crystal; symmetry; case; theory; result
orthorhombic Pt3 Sb2 Zn1; Cmcm, no. 63; -; MACE-MPA-0 (machine-learned potential); atomic volume 19.8 Å³ per atom
tetragonal Co2 Ga1 Hf2 Pt2 Zn1; P-4m2, no. 115; at 6 GPa; PBEsol+DMFT; "maximum long-time d-shell magnetic moment in the paramagnetic phase 0.613 μ_B; largest instantaneous d-shell magnetic moment 1.482 μ_B; quasiparticle mass enhancement 1/Z 1.897"